gas-phase dissociation Hf(OMe)3(SMe) → Hf(OMe)2(SMe) + OCH3; B2GP-PLYP-D3(BJ)//ωB97X-D3(BJ) (remark: not checked against measurements); bond dissociation energy at 0 K 5.29 eV
gas-phase dissociation nPrCOOH → CH3CH2CHC(O)OH + H, parent molecule: butyric acid; r2SCAN-D4//ωB97X-D3(BJ) (remark: not checked against measurements); bond dissociation energy at 0 K 3.71 eV